crystal  case  functional  remark  In 3d XPS binding energy shift vs. the mean over In atoms in the defect-free film [eV]
InGaZnO4 in the amorphous state  In atom (with a share of the trapped electrons; neighbours O at 2.19, 2.30, 2.37 and 2.56 Å; nearest metal Zn at 2.87 Å; 2.26 Å from the defect) at an O vacancy holding one H (charge -1; as H on metal; the missing O was bonded to 2 In and 2 Zn; nearest metals Zn at 1.6 Å, Zn at 2.2 Å, In at 2.3 Å, In at 2.6 Å and Zn at 3.1 Å)  r²SCAN ΔSCF  not checked against measurements; a learned potential made the glass; it may ionize in a larger cell; metals trap two of the electrons, and in HSE06 such forms are almost never as stable as charge +1; includes a lasting rearrangement of the glass; without the cell's charged background, about 0.2 eV higher per unit of positive charge  -0.77